1. 2H-WSe2 (P63/mmc) with S on 6.25% of the Se sites (2.0×10²¹ cm⁻³), bulk layered crystal, periodic array of neutral dopants, at the undoped r2SCAN+rVV10 lattice, site symmetry 3m: r2SCAN+rVV10 (remark: not checked against measurements) mean nearest-neighbor distance of S 2.415 Å, displacement of S from the lattice site 0.15 Å, mean nearest-neighbor distance of the replaced atom in the undoped host 2.533 Å